α-BiFeO₃, under biaxial strain of +1.5% in the (0001) plane by PBE => magnetic moment 0.00 μB per atom [measured: BiFeO3 (perovskite): saturation moment per atom 0.01 μB (in a saturating field, 5 K, weak ferromagnetism of canted antiferromagnet, epitaxial film, SQUID magnetometry)]
LaInSb (space group I4₁md), lattice parameters set to LaInBi values by PBE => mean NN distance 3.120 Å, average Sb-site bond length (7 nearest neighbors) 3.220 Å
zinc-blende GaAs (space group F-43m) by PBE (remark: doubtful: the gap is so narrow that the bands may be crossed or inverted) => calculated VBM–CBM gap 0.14 eV [measured: band gap 1.43 eV (sphalerite, at Γ)]
AgCuCl₂ (space group R3m) by MS2 => volume per atom 22.3 Å3/atom
Ge2TeSe (space group Pmc21) by rVV10 (remark: without LO-TO splitting) => highest phonon wavenumber at q = 0 (without LO–TO splitting) 194 cm⁻¹
Au₃Al (space group Pm3̄m) by PET-OMAD-S (machine-learned potential) => bulk modulus K 144 GPa
Sr₂HfMnO₆ (space group P4/mmm) by PBEsol (remark: not the ground state) => volume per atom 12.4 Å3/atom
FePt₂Ni₅ (space group P4/mmm), under biaxial strain of +1.5% in the (001) plane by PBEsol => volume per atom 11.9 Å3/atom
CdI2-type MgCl₂ by PBE+D3(BJ) => G_VRH 12.71 GPa, Young's modulus E in the Hill approximation 31.94 GPa, elastic constant C11 72.99 GPa, elastic constant C12 18.66 GPa, elastic constant C13 6.89 GPa
In₃Ga₂Sb₅ (space group Cm), ε = +2.4% along [100], all other strain components zero by r²SCAN => mean NN distance 2.749 Å, d_min(Ga–first shell) 2.681 Å, largest Ga–ligand distance in the first coordination shell 2.727 Å
Hg₂Zn₂S₃Te (space group P3m1) by Stillinger-Weber (force field) => volume per atom 24.2 Å3/atom
MoReSe₄ (space group P6̄m2) by PBE+D3(BJ) => volume per atom 19.4 Å3/atom
wurtzite BP by rSCAN (remark: doubtful: it includes the strain energy of another functional's geometry) => ΔHf -0.47 eV per atom [measured: BP (phase not stated): formation enthalpy -27.6 kcal/mol (298 K, crystalline, fluorine bomb calorimetry)]
bcc Fe by PBE => bulk modulus K 190 GPa [measured: bulk modulus 169.8 GPa (bcc)]
NaAsSeTe (space group P3m1) by HSE06@PBE => calculated VBM–CBM gap 0.86 eV
Ge₅Si₃ (space group P3m1), uniaxially strained by +0.8% along [11̄00] by GFN1-xTB (tight binding) => total energy per atom referenced to zero strain 0.490 meV atom⁻¹, uniaxial stress (tension positive) 0.831 GPa